Simulation summary

When ordered CaSe₀.₅S₀.₅ (P4/mmm, tetragonal) is calculated with GGA-PBE (remark: doubtful: it includes the strain energy of another functional's geometry), the CaS–CaSe mixing energy (Fm3̄m endmembers as reference) is 16.59 meV atom⁻¹.